* third intermediate in the aqueous oxidation of the Ge-Sn bond of GeF3-SnH3 (a cluster model of GeSn) by HO2⁻, 3 further explicit waters, etchant at 1 mol/L, multistep oxidation; at this point: adduct: B3LYP-D4/C-PCM Ge-Sn distance (bond to the leaving group) 2.623 Å, Ge-O distance (new bond) 1.858 Å, angle between the new bond and the bond to the leaving group 128 degrees